Calculated properties

## BiAg5F8 (space group I-4, no. 82)
HSE06 results
calculated bandgap: 3.4 eV

## AlAg2BSe4 (space group I-4, no. 82)
r2SCAN results
Pugh ratio (K/G): 3.79
longitudinal speed of sound: 4.11 km s⁻¹
vt: 1.82 km s⁻¹
average elastic wave velocity vm: 2.05 km s⁻¹
Debye temperature θD: 218 K
κph,min: 0.55 W/(m·K)

## Tl2CrTi2S6 (space group P-1)
r2SCAN results
avg. Bader charge (Tl): 0.66 e
avg. Bader charge (Cr): 1.41 e
avg. Bader charge (Ti): 1.81 e
avg. Bader charge (S): -1.06 e

## TiRbCsTe3 (space group C2/m, no. 12)
r2SCAN+rVV10 results
dNN(Ti–Te): 2.54 Å
dNN(Rb–Te): 3.59 Å
dNN(Cs–Te): 3.83 Å